Calculated properties

Task: estimate the r2SCAN meta-GGA result for a (11-20) slab of Rb2NaMnH6 (No. 164) (11.9 Å slab).
Answer: net magnetic moment μ 0.20 μB/atom